Calculated properties

Formula  System  Theory  Remark  Result
hydroxylated monoclinic ZrO2(-111), with 2.3 terminal OH, 2.3 bridging OH and 2.3 H2O per nm²  recoil ejection of H2O from the surface, surface-normal impulse toward the vacuum on all of H2O, linked to the slab by 1 O–Zr bond, its O located 0.23 Å below the uppermost atom, 1.33 nm² cell at 0 K  r2SCAN molecular dynamics  not checked against measurements; may be off, as the trajectory didn't conserve energy well  estimated outward kinetic energy E_k retained by H2O after ejection by a recoil of 1.494 eV 0.06 eV
hydroxylated monoclinic HfO2(-111), with 2.3 terminal OH and 2.3 bridging OH per nm², then modified (added HCl: 0.8 per nm²)  recoil ejection of H2O from the surface, kick along the outward normal to the group H2O as a whole, which has 1 O-Hf bond to the surface and whose O lies 0.59 Å below the highest atom, 1.31 nm² cell at 0 K  r2SCAN molecular dynamics  not checked against measurements; may be off, as the trajectory didn't conserve energy well  estimated outward kinetic energy E_k retained by H2O after ejection by a recoil of 1.709 eV 0.09 eV